| formula | space group | theory | formation energy per atom [eV per atom] |
|---|---|---|---|
| HfZr3NbN5 | I4mm | DFT-r2SCAN | -1.77 |